At the RPBE level, Lu14Si14O47 (space group Cm) (compare: mixture) shows a RPBE band gap of 2.56 eV.
According to DFT-r2SCAN, RhPdCu2ZnAl3 (110) (space group P4mm) (remark: on (110), nearest to Rh) has an energy barrier for dissociating gaseous H2 on the surface (r²SCAN) of 0.09 eV.